DFT results

Within mBEEF, the Li₄BaAs₂(112̄0) surface (R3̄m) (d_slab = 11.1 Å) is found to have an EA of 2.50 eV.
Within HSE12, a sheet of PtSSe (C2/m) (2 layers) is found to have an EA of 4.37 eV.